{"compound": "electron-impact cracking of W(CO)₃(PH₃) gas to W(CO)₂(PH₃)⁺ + CO + 2e⁻", "method": "CCSD(T)//ωB97X-D3(BJ)", "remark": "not checked against measurements; a ground state's spin is unsure", "thermochemical onset at 0 K [eV]": 9.40}
{"compound": "surface-hydroxylated m-ZrO₂(-111) (4.5 OH_br/nm²)", "system": "surface O atom (bonded to 2 Zr; 0.4 Å below the adsorbate-free surface's top heavy atom) beside the adsorbed product of the step O-H* + (O)2Zr(C5H5)(NMe2)* → (O)3Zr(C5H5)* + HNMe2 (earlier: ZrCp(NMe2)3 binds at O-H and loses NMe2 as HNMe2, then the grafted group loses NMe2 as HNMe2 to another O-H), coverage 0.75 per nm²", "method": "r²SCAN ΔSCF on r²SCAN+rVV10 geometries", "remark": "its lab check passed, but had no case like this; the product may have lower forms", "O 1s binding energy (referenced to the vacuum level of the adsorbate-free surface, calibrated to one measured line) [eV]": 533.65, "O 1s binding energy shift relative to the substrate peak [eV]": -1.01, "ΔBE_initial(O 1s) vs. substrate peak [eV]": -0.93, "final-state component of the O 1s CLS (referenced to the substrate line) [eV]": -0.08}
{"compound": "MoP (molybdenum phosphide)", "space_group": "P-6m2", "system": "freestanding 1.13 nm (11-20) film, 7 atomic layers, with 5.6 N atoms/nm² adsorbed in an ordered layer on the top face, 300 K, current along [0001]", "method": "PBEsol on rescaled r²SCAN geometries", "remark": "not checked against measurements; functionals differ widely on its moments", "ballistic-limit G/W (chemical potential shift Δμ = -0.2 eV) [G₀/nm]": 6.05, "ballistic-limit G/W (chemical potential shift Δμ = -0.1 eV) [G₀/nm]": 7.46, "ballistic-limit G/W (chemical potential shift Δμ = +0.1 eV) [G₀/nm]": 6.36, "ballistic-limit G/W (chemical potential shift Δμ = +0.2 eV) [G₀/nm]": 5.64}
{"compound": "a shorted capacitor of polar (Pca21) Hf0.5Zr0.5O2 (001) between Si-ended CoSi2(001) electrodes", "system": "8 cation planes thick, ordered alloy, fluorite-type CoSi2 strained to fit the film, abrupt single-domain model, polarization counted from cubic fluorite, with 1/2 O added for each outermost cation at its top interface, polarized toward the top interface", "method": "PBEsol with a finer k-mesh on r²SCAN+rVV10 geometries", "remark": "the same calculation in HSE06 missed its lab check; the electrode is strained by up to 5.1%", "Schottky barrier for electrons Φ_Bn (P away from the contact) [eV]": 1.21, "Φ_n (P pointing toward the interface) [eV]": 0.87, "p-type SBH (polarization away from the interface) [eV]": 2.81, "p-type Schottky barrier with polarisation pointing towards the interface [eV]": 3.15}
{"compound": "C14 Os₂Y", "space_group": "P6₃/mmc", "method": "r²SCAN + SOC + Boltzmann transport", "remark": "the same calculation in r2SCAN missed its lab check; the phonons aren't converged; the lattice has imaginary phonons at 295 K in one or more functionals; the mean free path is too short for Boltzmann transport to be reliable", "phonon-limited electron mean free path at 295 K along the a axis, calculated as ρλ divided by the phonon-limited resistivity [nm]": 1.06, "phonon-limited electron mean free path at 295 K along the c axis, calculated as ρλ divided by the phonon-limited resistivity [nm]": 1.02, "current-weighted electron mean free path along the a axis at 295 K [nm]": 1.21, "current-weighted average electronic mean free path in the c direction at 295 K [nm]": 1.13}
{"compound": "hexagonal La₂O₃", "space_group": "P-3m1", "system": "hydrogen-hafnium pair (Hᵢ–Hf_La), charge +2, C1 symmetry, local vibrational mode: the 3rd highest of 3 found about its light atoms, a bend or wag of H across its bond to O", "method": "r2SCAN meta-GGA", "kinetic energy distribution (KED) fraction for the H atom in the defect": 0.97, "angle of the mode eigenvector to the crystallographic c axis at the defect's hydrogen atom [°]": 39}
{"compound": "an extra Ni atom in amorphous GeO2", "system": "charge -1, Fermi level at mid-gap, mean over cells' lowest sites", "method": "HSE06 on r²SCAN geometries", "remark": "not checked against measurements; a learned potential made the glass; charge or spin leaves the guest in some cells; an electronic state is unsure", "solution energy referenced to the isolated Ni atom [eV]": -0.46}
{"compound": "surface reaction CH₃OH* → CH₃* + OH* on the (321) facet of Mo precovered with 1.8 acac nm⁻²", "system": "1.67 nm² cell, acac: acetylacetonate", "method": "RPBE//rev-vdW-DF2", "remark": "not checked against measurements; the layer has a lower arrangement that the search missed", "Δ_rE for separately adsorbed species [eV]": -2.03}
{"compound": "cubic Y₂O₃", "space_group": "Ia-3", "system": "hydrogen-hafnium pair (Hᵢ–Hf_Y), charge -1, spin 1/2, on the Y site with 6 O at a mean 2.28 Å, about C1 symmetry, nucleus: Y with 6 O at 2.27 to 2.36 Å, 3.81 Å from the atom with the most spin", "method": "r²SCAN on HSE06 geometries", "remark": "hardly checked against measurements for such a metal; the orbital term is left out, and may be large; the isotropic part lacks core polarization", "⁸⁹Y isotropic hyperfine coupling constant [MHz]": -28.7, "⁸⁹Y dipolar hyperfine coupling constant T (A∥ = A_iso + 2T) [MHz]": -1.43}
{"compound": "the reaction Rh(CH2CHCH2)3* → Rh(CH2CHCH2)2* + CH2CHCH2* on Rh(111) precovered with 1.9 CH2CHCH2 per nm²", "system": "1.57 nm² cell", "method": "optB88-vdW//rev-vdW-DF2", "remark": "the same calculation in rev-vdW-DF2 missed its lab check on clean surfaces' barriers; the barrier may be far too high, as the path may not begin at the reactant's lowest pose; DFT didn't follow the whole path", "activation barrier relative to the adsorbed reactant [eV]": 0.61}
{"compound": "GaN (gallium nitride)", "system": "sulfur-calcium pair (SN–CaGa), charge 0, C3v symmetry, local vibrational mode: the highest of 2, 2-fold degenerate, in a phonon gap", "method": "PBEsol at r²SCAN's lattice", "remark": "its lab check passed, but had no case like this", "ω_harm [cm⁻¹]": 402}
{"compound": "α-cristobalite SiO₂(101) surface with 4.9 single silanol groups per nm²", "system": "band of the O-H stretch of hydrogen-bonded OH bonded to Si (one mode per cell) at the reacting site after the step O-Hf(C5H5)(NMe2)(OH)* + H2O → O-Hf(C5H5)(OH)2* + HNMe2 (earlier: HfCp(NMe2)3 binds at O-H and loses NMe2 as HNMe2, then H2O replaces the grafted group's NMe2 with OH, releasing HNMe2), 1.6 nm² cell", "method": "DFT (PBEsol)", "remark": "not checked against measurements; the product may have lower forms", "IR band intensity per simulation cell (electric field along the surface normal) [km/mol]": 230}
{"compound": "a-Ga-Zn-O (cation ratio Ga:Zn = 1:1)", "system": "Zn atom (bonded to 4 O; 3.53 Å from the defect) at interstitial H (charge -1; as a hydroxyl; nearest metals Zn at 2.4 Å, Zn at 2.5 Å, Ga at 2.6 Å, Ga at 2.7 Å and Zn at 2.7 Å)", "method": "r2SCAN meta-GGA", "remark": "not checked against measurements; a learned potential made the glass; metals trap two of the electrons; includes a lasting rearrangement of the glass; without the cell's charged background, about 0.2 eV higher per unit of positive charge; with the core hole its sign may differ", "ΔE_B(Zn 1s, initial state) with respect to the pristine-film Zn average [eV]": -0.26, "initial-state Zn 1s core-level shift (CLS) from the same atom's binding energy in the pristine structure [eV]": -0.21}
{"compound": "aqueous-phase scission of the vanadium–oxygen bond in VO(OH)₂-OVO(OH)₂ (a molecular model for V₂O₅) by H₃PO₄", "system": "3 further explicit waters, etchant at 1 mol/L, a path on which the metal first binds the new group", "method": "PBE0-D3(BJ)/SMD//B3LYP-D4", "remark": "this method missed its lab check; in ωB97M-V/SMD it lies below a neighboring minimum, so is no barrier from that side; includes the metal's uptake of water; the metal may hold too few waters; forms with a further bridge, which can be much lower, were left out", "G(TS1) − G(separated reactants) for V–O formation at 25 °C [kJ mol⁻¹]": 30.4}
{"compound": "argutite (GeO₂)", "system": "substitutional platinum impurity at the germanium site (PtGe), net spin 1 μB at charge +1 and 0 μB at charge 0", "method": "DD-r²SCAN", "remark": "from an extrapolated curve; such barriers missed their lab check, and real ones can be far lower", "ΔE_b for hole capture, q = 0 (classical, from potential energy curves along the configuration coordinate) [eV]": 0.02}
{"compound": "Ir", "space_group": "Fm-3m", "system": "cleavage fracture along a (111) sheet of H_i defects, 31.27 H per nm² or 2 per primitive cell of the plane, neutral cell, cut between atomic planes 2.22 Å apart", "method": "r2SCAN meta-GGA", "remark": "the guests by themselves already part the crystal", "rigid decohesion energy at an opening of 2.2 Å [J/m2]": 0.144, "ideal work of separation (rigid, fully separated) [J/m2]": 0.156}
{"compound": "AlN (aluminum nitride)", "system": "silicon-gallium pair (SiAl–GaAl), charge -1, Cs symmetry", "method": "PBEsol at r²SCAN's lattice", "d_min(Si–N) at the defect (72-atom host supercell, 1 k-point) [Å]": 1.700}
{"compound": "rhombohedral AlLaO₃", "system": "vacancy-assisted diffusion of substitutional fluorine on oxygen sites, path: the lowest for long-range travel, charge +3", "method": "HSE06 hybrid DFT", "remark": "rough, as the host's stress is far from linear; the pair may not be bound; a rival form or path lies close; an unconfirmed saddle; not checked against measurements", "lowest principal value of the elastic dipole difference, saddle point minus orientation-averaged ground state (positive = expansive) [eV]": 3.7, "intermediate principal component of the activation elastic dipole, saddle point minus orientation-averaged ground state (positive if it expands the crystal) [eV]": 6.2, "largest eigenvalue of ΔP_ij = P_ij(saddle) − ⟨P_ij(ground state)⟩ averaged over orientations (positive for lattice expansion) [eV]": 8.4}
{"compound": "tellurobismuthite (Bi₂Te₃)", "system": "substitutional molybdenum impurity at the bismuth site (MoBi)", "method": "DD-RSH-CAM", "nearest-neighbor Mo-Te distance (charge state 0) [Å]": 2.84, "Mo dopant offset from the lattice site at q = 0 [Å]": 0.28}
{"compound": "Co-for-Al substitution at the Σ7 [-111] (321) symmetrical tilt GB of RuAl (CsCl prototype)", "system": "1.0 solute atoms per nm²", "method": "r2SCAN meta-GGA", "minimum Co-Ru distance [Å]": 2.39, "minimum Co-Al distance [Å]": 2.74, "Co solute Bader net charge [e]": 0.11, "segregation-induced normal expansion of the grain boundary, relative to the undecorated boundary [Å]": -0.02, "moment on the Co solute atom [μ_B]": 1.93}
{"compound": "a-In-Ga-O (cation ratio In:Ga = 1:5)", "system": "O atom (neighbours Ga at 1.85 Å (which has 4 O), Ga at 1.88 Å (4 O), Ga at 1.97 Å (4 O); 2.48 Å from the defect) at an O vacancy (charge +2; the missing O was bonded to 4 Ga; nearest metals Ga at 2.1 Å, Ga at 2.3 Å, Ga at 2.4 Å, Ga at 2.7 Å and Ga at 3.1 Å)", "method": "r²SCAN with half a core hole", "remark": "such values missed their lab check; a learned potential made the glass; includes a lasting rearrangement of the glass", "defect-induced shift of the same atom's O K-edge onset [eV]": -0.26, "O K-edge absorption centroid shift relative to the same atom without the defect [eV]": -0.29}
{"compound": "θ-Al2O3", "space_group": "C2/m", "system": "interstitial Br, in the lowest form on its migration path", "method": "HSE06 hybrid DFT", "remark": "not checked against measurements", "lowest principal elastic dipole moment at charge +1 and E_F = E_v (positive sign: defect expands the lattice) [eV]": 9.2, "second-largest principal value of the elastic dipole tensor P_ij at q = +1 with the Fermi level at the valence band edge (positive sign for expansion) [eV]": 20.1, "largest eigenvalue of the defect force-dipole tensor at charge +1, with the Fermi level at the valence band edge (positive when the defect expands the lattice) [eV]": 46.0}
{"compound": "aqueous [La(C2H3O2)(OH)(H2O)7]⁺", "system": "capped square antiprismatic, singlet, ligand bound by 1 carboxyl O; ligand, in any protonation state: acetate", "method": "B3LYP-D4/C-PCM with no outer waters", "highest vibrational wavenumber in the harmonic approximation [cm⁻¹]": 3839}
{"compound": "gas-phase dissociative ionization e⁻ + Si(NH2)(OMe)3 → Si(NH2)(OMe)2⁺ + OCH3 + 2 e⁻", "method": "CCSD(T)//ωB97X-D3(BJ)", "remark": "not checked against measurements", "thermochemical onset at 0 K [eV]": 11.17}
{"compound": "oxidation of the Si–H bond in the silicon cluster model Si(SiH₃)₃–H by HO₂⁻ in aqueous solution", "system": "1 further explicit water, etchant at 1 mol/L, multistep oxidation", "method": "r²SCAN-D4/SMD//B3LYP-D4", "remark": "this method missed its lab check; the change with temperature is unreliable; with so few waters the barrier may be far off", "lg(k/s⁻¹) per bond from Eyring theory at 80 °C and c(etchant) = 1 mol/L": 6.7}
{"compound": "antipolar Pbca ZrO₂:Al (Al on 6.25% of cation sites, compensating O vacancies on 1.56% of O sites), adjacent cation planes normal to c of the polar phase filled with dopant in turn", "system": "stress-free, Zr30Al2O63 cell", "method": "r²SCAN+rVV10", "effective coordination of Al atoms": 5.3, "mean bond length around Al [Å]": 1.941, "effective coordination of Zr atoms": 6.8, "mean bond length around Zr [Å]": 2.145, "effective coordination of O atoms": 3.4, "mean bond length around O [Å]": 2.128}
{"compound": "amorphous In-Ga oxide (In:Ga = 1:1)", "system": "O atom (of a hydroxyl; neighbours In at 2.11 Å (which has 5 O), In at 2.12 Å (6 O); H at 0.973 Å; 0.97 Å from the defect) at interstitial H (charge +1; as a hydroxyl; nearest metals In at 2.7 Å, In at 2.7 Å, In at 2.8 Å, Ga at 3.0 Å and Ga at 3.4 Å)", "method": "r2SCAN meta-GGA", "remark": "such values missed their lab check; a learned potential made the glass; the sign means little, as η is near 1", "¹⁷O C_Q [MHz]": -5.61, "electric field gradient asymmetry parameter": 0.91}
{"compound": "diamond cubic Si", "space_group": "Fd-3m", "system": "N on Si's site next to S on Si's site, net spin 0 μB at charge +1 and 1 μB at charge 0", "method": "DD-r²SCAN", "remark": "depends on the cell's size; such values missed their lab check", "ΔE_rel at q = +1, initial geometry q = 0 [eV]": 0.02, "Huang–Rhys factor in charge state +1, starting from the geometry of charge state 0": 0.81, "1D effective phonon energy ħΩ, charge +1, +1/0 CCD [meV]": 28, "ΔE_rel at q = 0, initial geometry q = +1 [eV]": 0.02, "Huang–Rhys factor in charge state 0, starting from the geometry of charge state +1": 0.76, "1D effective phonon energy ħΩ, charge 0, +1/0 CCD [meV]": 26}
{"compound": "amorphous GeSe₂ network", "system": "one NH3 molecule, at one cell's bottleneck, in a ring of 10 Ge and 10 Se atoms, centred 2.37 Å from the nearest atom of the undisturbed glass, closest contact N to Se 2.65 Å", "method": "rev-vdW-DF2 on r²SCAN+rVV10 geometries", "remark": "not checked against measurements; a learned potential made the glass; the top is approximate, as no saddle converged", "activation energy of permeability (peak of the lowest-barrier path across the glass, gas-phase reference) [eV]": -0.04, "diffusion activation energy E_D (maximum along the most favourable pathway through the glass, measured from the most stable site) [eV]": 0.41}
{"compound": "Ge(110), each top Ge atom capped by one H, after adsorption of 8.8 H nm⁻²", "system": "1.36 nm² cell", "method": "HSE06//r²SCAN+rVV10", "remark": "a rebuilt layer, which a real surface needn't reach; r2SCAN+rVV10 missed its lab check on level shifts", "highest occupied state of the slab's upper half relative to the vacuum level [eV]": -5.35, "LUMO level of the upper half of the slab relative to vacuum [eV]": -3.08}
{"compound": "InSb (F-43m) with Be on 6.25% of the In sites (9.0×10²⁰ cm⁻³)", "system": "periodic array of neutral dopants, at the undoped r2SCAN+rVV10 lattice, no spin-orbit coupling", "method": "TASK on r²SCAN geometries", "remark": "not checked against measurements", "height of the valence-band maximum (VBM) above the Fermi energy [eV]": 0.313, "E_CBM − E_F [eV]": 0.781}
{"compound": "bare (10-10) face of beta-Si₃N₄", "system": "C atom (in C2H5; bonded to 3 H and C) of reacted ZnEt2 (split into C2H5Zn (on N) and C2H5 (on Si)), coverage 0.76 per nm²", "method": "r²SCAN on r²SCAN+rVV10 geometries", "remark": "other products may be lower", "ground-state partial charge on C from Bader analysis [e]": -0.01, "Bader atomic charge q(C) in the core-hole final state, hole charge counted [e]": -1.12, "change in adsorbate Bader electron population from the ground state to the core-hole state (overestimates electron transfer)": 0.15}